Simulation summary

We ran DFT-r2SCAN on tetragonal ZrCuAl$_{5}$ (P4/mmm) and found that its density ρ is 4.14 g/cm3, its energy relative to competing phases is 90 meV/atom, its E$_{coh}$ is 4.24 eV atom⁻¹ and its Fermi-level density of states is 0.47 per eV per atom. We ran DFT-r2SCAN on trigonal Ag$_{3}$HgZn (P3m1) and found that its density ρ is 11.00 g/cm3, its energy relative to competing phases is 78 meV/atom, its E$_{coh}$ is 2.05 eV atom⁻¹ and its Fermi-level density of states is 0.28 per eV per atom. When orthorhombic ZrCoP (Pnma) is calculated with DFT-r2SCAN, the density ρ is 7.27 g/cm3, the energy relative to competing phases is -74 meV/atom, the E$_{coh}$ is 5.74 eV atom⁻¹ and the Fermi-level density of states is 0.14 per eV per atom. When tetragonal Ga$_{2}$ZrTiSe$_{2}$ (P4mm) is calculated with r²SCAN+rVV10, the density ρ is 6.69 g/cm3, the E$_{coh}$ is 4.69 eV atom⁻¹ and the Fermi-level density of states is 0.485 per eV per atom. We ran r²SCAN+rVV10 on monoclinic BeIn$_{2}$S$_{4}$ (P2$_{1}$/m) and found that its density ρ is 4.13 g/cm3, its energy relative to competing phases is 43 meV/atom and its E$_{coh}$ is 3.93 eV atom⁻¹. When tetragonal LaSnSb$_{2}$ (P4/nmm) is calculated with DFT-r2SCAN, the density ρ is 6.92 g/cm3, the energy relative to competing phases is 134 meV/atom, the E$_{coh}$ is 3.71 eV atom⁻¹ and the Fermi-level density of states is 0.57 per eV per atom. When orthorhombic caesium tungstate (Cs$_{2}$WO$_{4}$) (Pnma) is calculated with DFT-r2SCAN, the density ρ is 5.19 g/cm3, the energy relative to competing phases is -139 meV/atom and the E$_{coh}$ is 5.33 eV atom⁻¹. We ran DFT-r2SCAN on tetragonal As2Co2Pr (No. 139) and found that its density ρ is 8.10 g/cm3, its energy relative to competing phases is 58 meV/atom and its Fermi-level density of states is 0.42 per eV per atom. We ran DFT-PBE on CsRhPb4 (P4/nbm) and found that its density ρ is 8.27 g/cm3, its energy relative to competing phases is -14 meV/atom, its E$_{coh}$ is 3.19 eV atom⁻¹ and its Fermi-level density of states is 0.28 per eV per atom. When InN (F-43m) is calculated with r²SCAN+rVV10, the density ρ is 6.91 g/cm3, the energy relative to competing phases is 13 meV/atom, the E$_{coh}$ is 3.86 eV atom⁻¹ and the Fermi-level density of states is 0.00 per eV per atom. When it is measured, the density is 6.97 g/cm³ (cubic, X-ray). When InN (wurtzite, P63mc) is measured, the cohesive energy is 3.99 eV per atom. We ran DFT-r2SCAN on cubic Ta$_{3}$WC$_{4}$ (Pm$\bar{3}$m) and found that its density ρ is 14.73 g/cm3, its energy relative to competing phases is 123 meV/atom, its E$_{coh}$ is 8.22 eV atom⁻¹ and its Fermi-level density of states is 0.35 per eV per atom. We ran DFT-r2SCAN on rhombohedral TiV$_{2}$Ru$_{5}$Ge$_{2}$ (R3m) and found that its density ρ is 9.79 g/cm3, its energy relative to competing phases is 26 meV/atom, its E$_{coh}$ is 5.84 eV atom⁻¹ and its Fermi-level density of states is 0.51 per eV per atom. We ran DFT-PBE on hexagonal caesium platinide (Cs$_{2}$Pt) (P6$_{3}$/mmc) and found that its density ρ is 6.33 g/cm3, its energy relative to competing phases is 58 meV/atom and its E$_{coh}$ is 2.31 eV atom⁻¹. We ran DFT-r2SCAN on Ti2CuCd (P4mm) and found that its density ρ is 6.86 g/cm3, its energy relative to competing phases is 18 meV/atom, its E$_{coh}$ is 3.66 eV atom⁻¹ and its Fermi-level density of states is 0.34 per eV per atom. We ran r²SCAN+rVV10 on tetragonal Rb$_{2}$PtBr$_{4}$ (P4/mmm) and found that its density ρ is 4.55 g/cm3, its energy relative to competing phases is 47 meV/atom and its E$_{coh}$ is 3.24 eV atom⁻¹. When orthorhombic technetium trioxide fluoride (TcO$_{3}$F) (Cmc2$_{1}$) is calculated with r²SCAN+rVV10, the density ρ is 3.67 g/cm3, the energy relative to competing phases is 13 meV/atom and the E$_{coh}$ is 4.82 eV atom⁻¹.